Computed values

| Compound | Symmetry | System | Theory | Remark | Result | measured |
|---|---|---|---|---|---|---|
| tetragonal BaLiPt | P4/nmm | - | BLYP | doubtful | N(E) within ~0.2 eV of EF 0.508 states/eV per atom | - |
| alpha-SnSe | Pnma | +3.38% shear strain between [010] and [001] | OFR2 | - | mh* (harmonic average over directions) 0.317 m_e | unstrained SnSe (orthorhombic, Pnma): hole mass = 0.15 m_e (density-of-states) |
| cubic IrIn4 | Im-3m | - | DFT (r2SCAN) | - | E_form -0.10 eV/atom | - |
| trigonal ordered AgIn0.5Ga0.5O2 | P-31m | - | hybrid DFT (HSE06) | doubtful: it includes the strain energy of another functional's geometry | E − E(P-3m1 ordering) -27.87 meV per atom | - |